r2SCAN+rVV10 run on InTeS in No. 63 finished: N(EF) including spin-orbit coupling = 0.16 per eV per atom
r2SCAN meta-GGA run on platinum telluride Pt2Te in No. 194 finished: N(EF) including spin-orbit coupling = 0.53 per eV per atom
r2SCAN+rVV10 run on scandium telluride ScTe2 in No. 71 finished: N(EF) including spin-orbit coupling = 0.29 per eV per atom
r2SCAN meta-GGA run on Sr3PtO6 in R-3 finished: N(EF) including spin-orbit coupling = 0.30 per eV per atom
r2SCAN meta-GGA run on D022 TaAl3 in I4/mmm finished: N(EF) including spin-orbit coupling = 0.13 per eV per atom, cohesion energy calculated with SO coupling = 4.94 eV atom⁻¹; vs experiment: cohesive energy 4.79 eV per atom (DO22, derived from heat of formation)
r2SCAN+rVV10 run on SbTeSe3 in P21/m finished: N(EF) including spin-orbit coupling = 0.39 per eV per atom
r2SCAN meta-GGA run on NiPtSi2 in P21/m finished: N(EF) including spin-orbit coupling = 0.35 per eV per atom, cohesion energy calculated with SO coupling = 5.33 eV atom⁻¹
r2SCAN meta-GGA run on AgTeF6 in No. 225 finished: N(EF) including spin-orbit coupling = 0.18 per eV per atom